Within AM05, Cd2Mg2S3Te in Pmmm, no. 47 (pressure: 2 GPa) is found to have an average volume per atom of 20.6 A^3/atom.

Within GGA-PBEsol, Cu2PtTi in F-43m, no. 216 is found to have an average volume per atom of 13.5 A^3/atom.

Within PBE+D3(BJ), VSnSe4 in P-3m1 (+1.5% uniaxial strain along [11-20], other dimensions held) is found to have a magnetization M of 0.18 μB per atom.

Within GGA-PBEsol, a 2D slab of platinum diselenide (+2% in-plane uniaxial strain perpendicular to the shortest lattice vector) is found to have an electron affinity χ of 4.39 eV.

BaO6SrZr2 in P4/mmm, no. 123 was studied in rigid-ion Morse (force field), where its bulk modulus B equals 181 GPa.

BrCl2Na3 in I4/mmm, no. 139 (biaxially strained by +3% in the (110) plane) was studied in GGA-PBEsol, where its cell parameter a equals 4.081 Å, its c-axis lattice parameter equals 17.61 Å, its density equals 2.491 g/cm³, its avg. NN distance rNN equals 2.826 Å, its shortest Br–X distance (X in the first shell) equals 2.825 Å and its largest Br–ligand distance in the first coordination shell equals 3.017 Å.

Within r²SCAN, CsLuO6Ti2 in Amm2, no. 38 (pressure: 1.5 GPa) is found to have a cell parameter a of 7.668 Å, a b of 5.659 Å, a c-axis lattice parameter of 5.779 Å, a density of 6.617 g/cm³ and an avg. NN distance rNN of 2.006 Å.

TaWC2 in P4/mmm (+2.4% biaxial strain in the (001) plane, other dimensions held) was studied in GGA-PBEsol, where its lowest optical phonon frequency at Γ (imaginary shown as negative) equals 104.4 cm⁻¹.